{"formula": "MnFeGa₂", "sg": "I4/mmm", "case": "(111) surface plane", "xc": "r²SCAN", "γ_surf [J/m^2]": 1.47}
{"formula": "Mg₂InSbN₄", "sg": "Pc", "case": "(010) surface plane", "xc": "r²SCAN+rVV10", "ionization potential (IP) [eV]": 5.09}